We ran PBEsol on the (11-20) surface of AlInNSb (P3m1, No. 156) (thickness t = 5.8 Å) and found that its workfunction is 4.8 eV. When Sn substituting for In (site 1 of 6) in In$_6$PAs$_3$Sb$_2$ (P3m1, No. 156) (1 out of 18) is calculated with PBE (remark: doubtful), the substitution energy is 0.5 eV. We ran r²SCAN on an ultrathin sheet of BiInI₂Br₄ (P1) (2-layer) and found that its ionisation energy is 7.0 eV. When Fe substituting for Sn (site 2 of 3) in Sn$_3$HfO$_8$ (Pmmm, No. 47) (1 out of 6) is calculated with r²SCAN, the lattice parameter a is 3.167 angstrom, the unit cell dimension b is 6.695 angstrom, the lattice constant c is 6.730 angstrom, the mean distance between the dopant and its 6 nearest neighbours is 1.947 angstrom and the change in cell volume per atom is -2.734 %.